DFT results

Ga on Al's site next to Si on Al's site in theta-Al2O3 (C2/m) (in its lowest form at each charge) was studied in HSE06 (remark: not checked against measurements), where its defect level E(+1/-1) − Ev, hydrostatic strain with ΔV/V₀ = -1.5% equals 5.863 eV, its defect level E(+1/-1) − Ev, hydrostatic strain with ΔV/V₀ = +1.5% equals 5.752 eV, its (+1/-1) charge transition level above the VBM at -2% biaxial strain in the (001) plane equals 5.836 eV, its (+1/-1) charge transition level above the VBM at +2% biaxial strain in the (001) plane equals 5.753 eV, its defect level E(+1/-1) − Ev, uniaxially stressed along [100] to -1% strain equals 5.843 eV and its defect level E(+1/-1) − Ev, uniaxially stressed along [100] to +1% strain equals 5.772 eV. Within HSE06 on r2SCAN geometries, Br-doped ZnSe (F-43m, 6.9×10²⁰ cm⁻³, 3.12% of Se sites substituted) (periodically repeated neutral dopants, lattice constants fixed at the undoped r2SCAN values, no SOC) (remark: not checked against measurements) is found to have a number of conduction electrons per impurity atom of 1 and a calculated undoped host band gap of 2.381 eV. Zn on Ga's site next to a vacancy of As in zinc-blende GaAs (F-43m) (charge +1, spin 1/2, about Cs symmetry, nucleus: Ga with 4 As at 2.45 to 2.47 Å, 4.03 Å from the atom with the most spin, mean of 2 alike) was studied in PBEsol on HSE06 geometries (remark: this charge is never the stable one), where its net spin within the atom's Voronoi cell equals 0.015 electrons. Within r²SCAN, antisite O on the N sublattice in sinoite (Si2N2O) (net magnetization 0 μB (q = -1), 1 μB (q = -2), metastable geometry for q = -2) (remark: one charge is never the lowest (negative U); one charge would lose its carrier to a band; such barriers missed their lab check, and real ones can be far lower) is found to have a classical thermal barrier for electron capture from the 1D configuration-coordinate model, starting charge state -1 of 0.59 eV. Within r2SCAN molecular dynamics, the recoil ejection of HfCl from the surface of amorphous HfO2 with 6.7 OH per nm², then modified (added HCl: 0.8 per nm²) (outward-normal kick to HfCl (6× Hf-O surface bonds, Hf at −3.26 Å relative to the highest atom), 1.19 nm² cell area, 0 K, one trajectory, 20.41 eV recoil, fragment comprising the kicked atoms and ligands that remained bound to them, less any that dissociated) (remark: may be off, as the trajectory didn't conserve energy well; a learned potential made the glass) is found to have a magnetic moment within the departing fragment's atomic spheres at 125.8 fs of 0.00 μB, a magnetic moment within the departing fragment's atomic spheres at 154.3 fs of 0.00 μB, a magnetic moment within the departing fragment's atomic spheres at 182.8 fs of 0.00 μB, a magnetic moment within the departing fragment's atomic spheres at 212.8 fs of 0.00 μB, a magnetic moment within the departing fragment's atomic spheres at 245.8 fs of 0.00 μB and a magnetic moment within the departing fragment's atomic spheres at 283.3 fs of 0.00 μB. Within r2SCAN+rVV10, monoclinic Hf0.5Zr0.5O2, space group P21/c, doped with calcium (6.25% of cation sites) and containing 3.12% compensating oxygen vacancies (epitaxial constraint: polar phase (111), biaxial strain +2%, orientation of lowest energy for this phase, 1 SQS, Hf15Zr15Ca2O62) (remark: not checked against measurements) is found to have a ΔE vs. polar Pca21 film of -2.5 meV per formula unit. the aqueous conversion of [WO2(C3H4O3)(OH)(H2O)]⁻ (distorted octahedral, singlet, ligand bound by 1 alcohol O and 1 carboxyl O) to [WO2(C3H4O3)(OH)]⁻ (trigonal bipyramidal, singlet, ligand bound by 1 alcohol O and 1 carboxyl O) (balanced by liquid water; ligand, in any protonation state: L-lactate) was studied in r2SCAN-D4/SMD//B3LYP-D4 with no outer waters (remark: not checked against measurements), where its standard-state Gibbs free energy change (25 °C) equals 4.6 kJ/mol. Ca diffusion via vacancies in NiSi (Pnma, #62) (Si sublattice, paired with V_Si, lattice parameters b < a < c) was studied in PBEsol on r2SCAN geometries (remark: not checked against measurements; an upper bound; activation energies built on it missed their lab check), where its migration energy along [010] equals 1.53 eV, its upper bound on the migration barrier for three-dimensional diffusion equals 1.82 eV and its highest saddle-point energy for solute jumps, relative to the most stable solute–vacancy pair equals 1.37 eV. Within rev-vdW-DF2, F(ads) on the (Co,Si)-terminated (110) face of CoSi2 (1.2 fluorine atoms per square nanometre, energetically most favourable site) is found to have a frozen-host frequency of the lowest-lying of the three vibrational modes of the fluorine atom of 100 cm⁻¹, a middle of the three vibrational frequencies of F (host atoms fixed) of 120 cm⁻¹ and a F vibrational frequency (highest of three modes, frozen lattice) of 561 cm⁻¹. Within r²SCAN, an In atom (neighbours O at 2.07, 2.10, 2.12, 2.15 and 2.29 Å; nearest metal In at 3.21 Å; 3.31 Å from the defect) at an O vacancy with one H 2.4 Å away (charge 0; as H on metal; the missing O was bonded to 2 In, 1 Ga and 1 Zn; the metals nearest to the vacant site are In at 2.0 Å, In at 2.0 Å, In at 2.6 Å, In at 3.3 Å and Ga at 3.5 Å) in a-InGaZnO (In:Ga:Zn = 5:1:3) (remark: not checked against measurements; a learned potential made the glass; the structure isn't a minimum in HSE06; it may ionize in a larger cell; this method's Ga and In couplings were 30 to 70% too small in two measured radicals; the isotropic part lacks core polarization; this form is never the stable one in HSE06) is found to have an isotropic ¹¹⁵In HFCC of 176 MHz, a smallest-magnitude eigenvalue of the In-115 hyperfine matrix of 174 MHz, a principal ¹¹⁵In hyperfine coupling constant of intermediate magnitude of 175 MHz and a principal ¹¹⁵In hyperfine coupling constant of greatest magnitude of 179 MHz. the reaction Si(CH3)2(OC(CH3)(CHC(CH3)(O)))* → Si(CH3)(OC(CH3)(CHC(CH3)(O)))* + CH3* on Cu(111) was studied in harmonic transition-state theory on rev-vdW-DF2 (remark: this method missed its lab check on barriers), where its log10 of the forward rate constant in s⁻¹ at 200 °C equals 1.2, its log10 of the forward rate constant in s⁻¹ at 300 °C equals 3.3, its log10 of the forward rate constant in s⁻¹ at 400 °C equals 4.8 and its log10(k_rev/s⁻¹) at 300 °C, per site at unit coverages equals 9.5. Within r²SCAN, interstitial Co in monoclinic ZrO2 (P21/c) (in the lowest form on its migration path) (remark: a rival form or path lies close; the supercell may bias an open shell's anisotropy; not checked against measurements) is found to have a lowest of the three principal elastic dipole components, charge +3, Fermi level pinned to the VBM (positive = lattice dilation) of 1.0 eV, a P2 (principal elastic dipole components ordered P1 ≤ P2 ≤ P3, positive = expansive), q = +3, EF = E_VBM of 9.3 eV and a P1 in the +3 charge state for EF = Ev (elastic dipole principal values ordered P1 ≥ P2 ≥ P3, positive for dilatation of the crystal) of 14.6 eV. Within r²SCAN, an O atom (bonded to 3 Ga; 2.78 Å from the defect) at an O vacancy holding one H (charge +1; as H on metal; the missing O was bonded to 2 In and 2 Ga; nearest metals Ga at 1.8 Å, Ga at 2.6 Å, In at 2.7 Å, Ga at 3.5 Å and Ga at 3.5 Å) in amorphous InGaO_x (In/Ga = 2/1) (remark: such values missed their lab check; a learned potential made the glass; includes a lasting rearrangement of the glass) is found to have a ¹⁷O QCC (C_Q) of 6.64 MHz and an electric field gradient asymmetry parameter of 0.33. The complex formed by a C-on-O substitution and an Y-on-Zr substitution in HfZrO4 (Pc, #7) (polar orthorhombic phase, Hf and Zr in alternate (001) planes, charge +2, spin 1/2, on the O site with 2 Hf and 2 Zr at a mean 2.19 Å, about C1 symmetry, nucleus: Hf with 7 O at 2.03 to 2.27 Å, 3.23 Å from the atom with the most spin) was studied in r2SCAN on HSE06 geometries, where its net spin within the atom's Voronoi cell equals 0.012 electrons. the reactant complex of the gas-phase abstraction Rh(EtCp)(chd) + OH → Rh(cyclo[C(CH2CH2)CHCHCHCH])(chd) + H2O (doublet; chd: 1,3-cyclohexadiene) was studied in ωB97X-D3(BJ), where its entropy minus the summed entropies of the isolated reactants, all at 1 bar and 298 K equals -139.3 J/(mol K), its length of the extra rhodium-oxygen bond connecting the two reaction partners equals 2.12 angstrom, its bond order (Mayer) of the additional Rh···O bonding interaction between the reactants equals 0.67, its Hirshfeld charge of the first reactant fragment equals 0.34 e and its net spin population (α − β) on the first reactant moiety equals 0.86. The band of the antisymmetric Si-O stretch of O bonded to two Si (one mode per cell) at the reacting site after the step O-H* + SiMe3(NMe2) → O-SiMe3* + HNMe2 on α-cristobalite SiO2(101) slab bearing 4.9 single silanols (≡Si-OH) per square nanometer of surface (cell covering 1.6 square nanometres) was studied in HSE06-D3(BJ) (remark: the product may have lower forms), where its average length of the stretching bonds equals 1.620 angstrom. TaCp(CO)4 adsorbed on N-terminated ε-TaN(10-11) was studied in r2SCAN+rVV10//rev-vdW-DF2 (remark: the same calculation in rev-vdW-DF2 missed its lab check on binding energies), where its Gibbs free energy change on adsorption (harmonic) at 200 °C and 10 Pa equals -2.89 eV, its Gibbs free energy change on adsorption (harmonic) at 300 °C and 10 Pa equals -2.55 eV and its Gibbs free energy change on adsorption (harmonic) at 400 °C and 10 Pa equals -2.23 eV. Within HSE06 on r2SCAN geometries, an In atom (bonded to 6 O; 3.93 Å from the defect) at an O vacancy with one H 4.0 Å away (charge +1; as H on metal; the missing O was bonded to 1 In and 2 Zn; the metals nearest to the vacant site are Zn at 1.8 Å, In at 2.2 Å, Zn at 2.3 Å, In at 2.8 Å and Ga at 3.1 Å) in a-InGaZnO4 obtained at a quenching rate of 270 K ps⁻¹ (remark: such values missed their lab check, which had only other elements; a learned potential made the glass; includes a lasting rearrangement of the glass) is found to have a ¹¹⁵In quadrupolar coupling constant C_Q of -226 MHz. the aqueous oxidation of the Ge-Ge bond of GeH2(OH)-GeH3 (a cluster model of germanium) by H2O2 with HF (3 further explicit waters, etchant at 1 mol/L, its parts already together, multistep oxidation) was studied in r2SCAN-D4/SMD//B3LYP-D4 (remark: this method missed its lab check; no saddle was found, so a constrained structure stands in for it), where its ΔG_TS1 referenced to the separate reactants (Ge–O bond making and H transfer, T = 25 °C) equals 60.5 kJ/mol. Within DD-PBE0 on r2SCAN geometries, an extra Mo atom in amorphous MgSiO3 (Fermi level at mid-gap) (remark: not checked against measurements; a learned potential made the glass; a higher charge may be more stable) is found to have an equilibrium charge state of 3 e. adsorbed Al(CH3)ClI → adsorbed Al(CH3)Cl + adsorbed I on η2-CuAl(001) with Al/Cu termination, lattice axes labelled so that b < c < a was studied in r2SCAN+rVV10//rev-vdW-DF2 (remark: the same calculation in rev-vdW-DF2 missed its lab check), where its intrinsic activation energy of the surface step, from the adsorbed reactant equals 0.54 eV and its transition-state energy referenced to the vapor-phase reactant equals -1.76 eV. hydrogen interstitial (H_i) in amorphous In-Sn oxide with In:Sn = 5:1 was studied in HSE06 (remark: a learned potential made the glass; not checked against measurements; leaves out levels buried in the valence band; some of its traps are shallow in r2SCAN, and may ionise in a larger cell), where its site-to-site standard deviation of the filled KS defect state, q = -1, hydroxyl plus two trapped electrons equals 0.28 eV. substitutional Sn replacing one Si atom at a depth of 0.6 Å beneath the Si-terminated hexagonal MoSi2(10-11) surface was studied in rev-vdW-DF2 (remark: this method missed its lab check on pure metals), where its substitutional energy of Sn at the Si site (reference states: crystalline α-Sn and Si) equals -0.13 eV and its segregation energy E_seg with respect to the same type of site at a depth of 4.5 Å (negative if this site is favoured) equals -2.10 eV. Within r²SCAN, an additional C atom in a-W4N (in one cell, at the most stable site, with nearby atoms W 2.09, W 2.17, W 2.18, W 2.28, W 2.33, W 2.37, W 2.43 Å away) (remark: a learned potential made the glass) is found to have an atoms-in-molecules (AIM) net charge on the C atom of -1.59 e, an approximate partial volume of C of 3.5 Å³ and a max. displacement u_max of the host atoms (reached by N) of 1.29 angstrom.